Au₂SiSb (R-3m, rhombohedral) | r²SCAN | atomic volume: 20.2 Å³ per atom
W₂Co₅Rh (Amm2, orthorhombic) | r²SCAN | largest spin magnetic moment in an atom-centered sphere: 1.24 μB
KLiFeBr4 (I-4) | r²SCAN+U+rVV10 | K 3p electron count per atom (filled states): 6.0 | occupied K 3p band center relative to the valence band maximum: -12.39 eV | Fe 3d electron count per atom (filled states): 6.2 | occupied Fe 3d band center relative to the valence band maximum: -3.73 eV | Br 4p electron count per atom (filled states): 5.7 | occupied Br 4p band center relative to the valence band maximum: -1.74 eV
ordered Sr₀.₈Ca₀.₂Te (I4/mmm, tetragonal) | r²SCAN+rVV10 | Pugh ratio (K/G): 1.57 | longitudinal wave velocity: 3.82 km s⁻¹ | transverse elastic wave velocity v_t: 2.25 km s⁻¹ | average elastic wave velocity v_m: 2.49 km s⁻¹ | Debye characteristic temperature: 224 K | glass limit of κ_lat: 0.42 W m⁻¹ K⁻¹
Ag8AuZn2 (C2/m) | r²SCAN | imaginary part of the interband dielectric function at 3 eV: 3.8 | imaginary part of the interband dielectric function at 5 eV: 3.9
RbKBeI4 (P21/m) | r²SCAN+rVV10 | atomic volume: 38.8 Å³ per atom
FeTiF₆ (P-1, triclinic) | r²SCAN+U | shear modulus: 19.8 GPa | E: 42.2 GPa | Poisson coefficient: 0.06 | density ρ: 3.36 g/cc | bulk modulus: 12.1 GPa | universal anisotropy factor A_U: 8.0
Mg₃Rh₂Pt (P4/mmm, tetragonal) | r²SCAN | optical absorption per unit volume of a small spherical particle in water between 400 and 700 nm: 24 μm²/μm³ | optical absorption per unit volume of a small spherical particle in water between 700 and 1350 nm: 4.6 μm²/μm³
Sc₄Te₄Se (C2/m, monoclinic) | r²SCAN+rVV10 | unscreened free-electron (Drude) plasma energy: 2.85 eV | minimum unscreened ħω_p over polarizations: 2.22 eV | lowest plasmon excitation energy: 17.30 eV | solar absorptance α_s (opaque): 65 % | visible transmittance T_vis at a film thickness of 10 nm: 44 % | energy width ΔE of the hyperbolic window: 0.00 eV
Na₂Li₈U₁₁W₂O₄₄ (P-1, triclinic) | r²SCAN | formation enthalpy: -2.97 eV atom⁻¹
Na2Eu2Ti3O10 (I4/mmm) | r²SCAN | average interband dielectric loss factor ε″ over the 800–2500 nm band: 2.8
Fe₂CrAl (P4/mmm, tetragonal) | r²SCAN | average QTAIM atomic volume of Fe: 14.7 Å3 | average QTAIM atomic volume of Cr: 10.8 Å3 | average QTAIM atomic volume of Al: 8.0 Å3
Ti₆PtAu (Pm-3, cubic) | r²SCAN | bulk elastic modulus: 153 GPa
RbGaGeS₄ (P2₁, monoclinic) | r²SCAN+rVV10 | average QTAIM atomic volume of Rb: 28.9 Å3 | average QTAIM atomic volume of Ga: 12.4 Å3 | average QTAIM atomic volume of Ge: 12.7 Å3 | average QTAIM atomic volume of S: 33.5 Å3
Nb3Ni5Sb5 (C2) | r²SCAN | C11: 195 GPa | C12: 83.4 GPa | C13: 78.2 GPa | C22: 216 GPa | C23: 82.5 GPa | C33: 212 GPa
InGaThCl₆ (P-31c, trigonal) | r²SCAN+rVV10 | atomic volume: 33.1 Å³ per atom
TiO(SeO4) (C2/c) | r²SCAN | formation enthalpy: -1.75 eV atom⁻¹
Ti₂TaCu₆ (P6/mmm, hexagonal) | r²SCAN | C11: 303 GPa | C12: 114 GPa | C13: 89.4 GPa | C33: 292 GPa | C44: 49.4 GPa
cubic K₂Sn₂O₃ | r²SCAN | electron DOS effective mass: 2.5 mₑ | conduction band effective density of states N_c at 300 K: 1e+20 per cm³ | energy separation between the two lowest conduction bands: 0.00 eV | valence-band hole effective mass: 0.27 mₑ | effective hole mass for density of states calculations: 0.26 mₑ | valence band effective density of states N_v at 300 K: 3.4e+18 per cm³
CaIrZnAl (Cmc2₁, orthorhombic) | r²SCAN | formation enthalpy: -0.57 eV atom⁻¹
Ta₄VGe₃ (I4/mcm, tetragonal) | r²SCAN (remark: metallic, and in good metals electrons carry most of the heat) | Pugh ratio (K/G): 1.83 | longitudinal wave velocity: 5.19 km s⁻¹ | transverse elastic wave velocity v_t: 2.92 km s⁻¹ | average elastic wave velocity v_m: 3.25 km s⁻¹ | Debye characteristic temperature: 385 K | glass limit of κ_lat: 0.97 W m⁻¹ K⁻¹
Tl2PbMnBr6 (R-3) | r²SCAN+U+rVV10 shifted to the HSE06 gap | direct absorption onset at α = 1 μm⁻¹: 3.91 eV | computed absorption threshold measured from the band-gap energy: 0.37 eV | direct absorption onset at α = 10 μm⁻¹: 4.16 eV | direct optical absorption coefficient α at λ = 589 nm: 0.00 per μm | photovoltaic efficiency limit of a 0.5 μm film from direct optical transitions: 0.1 %
Ra₃As₂S₈ (P-3m1, trigonal) | r²SCAN+rVV10 | main component V_zz of the EFG tensor at As: -0.64 ×10²¹ V/m² | EFG asymmetry parameter η at the As site: 0.00 | unsigned quadrupole coupling constant (QCC) of As: 4.84 MHz | max. NQR freq. (As): 2.42 MHz
NaH₆TeO₆F (R3, rhombohedral) | r²SCAN+rVV10 shifted to the HSE06 gap | direct absorption onset at α = 1 μm⁻¹: 6.22 eV | computed absorption threshold measured from the band-gap energy: 0.21 eV | direct absorption onset at α = 10 μm⁻¹: 6.73 eV | direct optical absorption coefficient α at λ = 589 nm: 0.00 per μm | photovoltaic efficiency limit of a 0.5 μm film from direct optical transitions: 0.0 %
Y2CoAs (Amm2) | r²SCAN | N(E_F): 0.39 per eV per atom
C₄H₄ClN₃ (P2₁/c, monoclinic) | r²SCAN+rVV10 | main component V_zz of the EFG tensor at Cl: 35.1 ×10²¹ V/m² | EFG asymmetry parameter η at the Cl site: 0.09 | unsigned quadrupole coupling constant (QCC) of Cl: 69.3 MHz | max. NQR freq. (Cl): 34.7 MHz
CsHgInF₆ (Imma, orthorhombic) | r²SCAN | Cs 5p electron count per atom (filled states): 6.0 | occupied Cs 5p band center relative to the valence band maximum: -5.84 eV | Hg 5d electron count per atom (filled states): 9.9 | occupied Hg 5d band center relative to the valence band maximum: -3.90 eV | In 5s electron count per atom (filled states): 0.4 | occupied In 5s band center relative to the valence band maximum: -5.37 eV
HgP₂ (R3m, rhombohedral) | r²SCAN+rVV10 | atomic volume: 22.7 Å³ per atom
NiVSe₄ (Cm, monoclinic) | r²SCAN+rVV10 | atomic volume: 19.8 Å³ per atom
C₁₃H₁₂MnN₈ (P-1, triclinic) | r²SCAN+rVV10 | formation enthalpy: 0.04 eV atom⁻¹
Ti₂FeIrSb₂ (R3m, rhombohedral) | r²SCAN | Re ε_r at 633 nm wavelength: 18 | Im(ε) at 633 nm: 13
Sc₄CoIn₃ (P4/mmm, tetragonal) | r²SCAN | magnetic moment per atom: 0.04 μB per atom